rev-vdW-DF2 gives an adsorbed Ni atom on free-standing monolayer 2H-WS2 under 2% biaxial compressive strain (remark: such values missed their lab check) a (+/0) charge transition level above the VBM of -0.28 eV, a (+/0) charge transition level below the CBM of 2.15 eV, a defect level ε(+1/0) with respect to the vacuum level of -6.12 eV, a (0/−) charge transition level above the VBM of 2.16 eV, a (0/−) charge transition level below the CBM of -0.28 eV and a defect level ε(0/-1) with respect to the vacuum level of -3.69 eV.